r²SCAN+rVV10 predicts that HBr bound to hydroxylated monoclinic ZrO₂(1̄11), areal density of bridging OH 4.5/nm² (coverage 0.75 per nm², intact) (remark: at best metastable, as a reacted form is lower in r2SCAN+rVV10) has a surface distortion energy of 0.03 eV, a distortion energy of the adsorbate, E_dist,ads of 0.00 eV, an E_int between the deformed adsorbate and surface of -0.47 eV, a ΔEc,nl on adsorption (nonlocal dispersion term) of -0.18 eV, a zero-point energy change upon adsorption (ΔZPE) of 0.04 eV and a highest adsorbate harmonic frequency of 2599 cm^-1.
r²SCAN+rVV10 gives AlMe2(OiPr) adsorbed on a free monolayer of MoS2, with one top S in 16 missing (coverage 0.72 per nm², intact) a surface distortion energy of 0.00 eV, a distortion energy of the adsorbate, E_dist,ads of 0.12 eV, an E_int between the deformed adsorbate and surface of -0.89 eV and a ΔEc,nl on adsorption (nonlocal dispersion term) of -0.50 eV.
r²SCAN+rVV10 gives adsorption structure of NH₃ on bare, non-hydroxylated β-Si₃N₄(101̄0) (coverage 0.76 per nm², intact) a surface distortion energy of 0.40 eV, a distortion energy of the adsorbate, E_dist,ads of 0.01 eV, an E_int between the deformed adsorbate and surface of -2.60 eV, a ΔEc,nl on adsorption (nonlocal dispersion term) of -0.12 eV, a zero-point energy change upon adsorption (ΔZPE) of 0.15 eV and a highest adsorbate harmonic frequency of 3517 cm^-1.
r²SCAN+rVV10 gives HfCp2Cl2 adsorbed on hydroxylated α-Al2O3(0001), with 15.3 bridging OH per nm² (coverage 0.73 per nm², intact) a surface distortion energy of 0.12 eV, a distortion energy of the adsorbate, E_dist,ads of 0.04 eV, an E_int between the deformed adsorbate and surface of -1.15 eV and a ΔEc,nl on adsorption (nonlocal dispersion term) of -0.54 eV.
r²SCAN+rVV10 gives H₂O₂ adsorbed on silicon (100)-(2×1) terminated with one F per dimer atom (coverage 0.85 per nm², intact) (remark: at best metastable, as a reacted form is lower in r2SCAN+rVV10) a surface distortion energy of 0.12 eV, a distortion energy of the adsorbate, E_dist,ads of 0.01 eV, an E_int between the deformed adsorbate and surface of -0.64 eV, a ΔEc,nl on adsorption (nonlocal dispersion term) of -0.19 eV, a zero-point energy change upon adsorption (ΔZPE) of 0.05 eV and a highest adsorbate harmonic frequency of 3720 cm^-1.
r²SCAN+rVV10 predicts that HBr adsorbed on amorphous SiO2 with 2.1 OSiMe3 and 2.1 OH per nm² (coverage 0.69 per nm², intact) (remark: one small patch, and a learned potential made the glass; the surface is metastable, as it has a lower form) has a surface distortion energy of 0.05 eV, a distortion energy of the adsorbate, E_dist,ads of 0.01 eV, an E_int between the deformed adsorbate and surface of -0.45 eV, a ΔEc,nl on adsorption (nonlocal dispersion term) of -0.16 eV, a zero-point energy change upon adsorption (ΔZPE) of 0.04 eV and a highest adsorbate harmonic frequency of 2265 cm^-1.
r²SCAN+rVV10 predicts that pyridine adsorbed on bare monoclinic HfO2(-111) (coverage 0.76 per nm², intact) has a surface distortion energy of 0.31 eV, a distortion energy of the adsorbate, E_dist,ads of 0.03 eV, an E_int between the deformed adsorbate and surface of -1.86 eV and a ΔEc,nl on adsorption (nonlocal dispersion term) of -0.36 eV.
r²SCAN+rVV10 predicts that SiH2(NMe2)2 adsorbed on bare TiN(100) (coverage 0.86 per nm², intact) has a surface distortion energy of 0.39 eV, a distortion energy of the adsorbate, E_dist,ads of 2.02 eV, an E_int between the deformed adsorbate and surface of -4.95 eV and a ΔEc,nl on adsorption (nonlocal dispersion term) of -0.78 eV.
r²SCAN+rVV10 gives Ru(acac)3 adsorbed on bare Cu(111) (coverage 0.67 per nm², intact) a surface distortion energy of 0.16 eV, a distortion energy of the adsorbate, E_dist,ads of 1.77 eV, an E_int between the deformed adsorbate and surface of -3.15 eV and a ΔEc,nl on adsorption (nonlocal dispersion term) of -1.21 eV.
r²SCAN+rVV10 gives MeSO3H adsorbed on bare monoclinic WO3(001) (coverage 0.92 per nm², intact) a surface distortion energy of 0.30 eV, a distortion energy of the adsorbate, E_dist,ads of 0.21 eV, an E_int between the deformed adsorbate and surface of -1.98 eV and a ΔEc,nl on adsorption (nonlocal dispersion term) of -0.38 eV.
r²SCAN+rVV10 predicts that WF₆/wz-ZnO(101̄0) (clean) (coverage 0.75 per nm², intact) (remark: a bond of the surface opens) has a surface distortion energy of 2.67 eV, a distortion energy of the adsorbate, E_dist,ads of 3.87 eV, an E_int between the deformed adsorbate and surface of -8.69 eV and a ΔEc,nl on adsorption (nonlocal dispersion term) of -0.43 eV.
r²SCAN+rVV10 gives NMe3 adsorbed on bare α-MoO3(010) (coverage 0.77 per nm², intact) (remark: the gap nearly closes, so it's sensitive to the cell and method) a surface distortion energy of 0.05 eV, a distortion energy of the adsorbate, E_dist,ads of 0.20 eV, an E_int between the deformed adsorbate and surface of -0.80 eV and a ΔEc,nl on adsorption (nonlocal dispersion term) of -0.22 eV.